Simulation summary

## Ti₃TaS₈ (R3̄m)
r²SCAN+rVV10 results
average atomic basin volume of titanium from Bader analysis: 8.7 Å^3
average atomic basin volume of tantalum from Bader analysis: 11.8 Å^3
average atomic basin volume of sulfur from Bader analysis: 25.0 Å^3

## TaNbCAs (P-6m2)
DFT-r2SCAN results
formation enthalpy: -0.7 eV per atom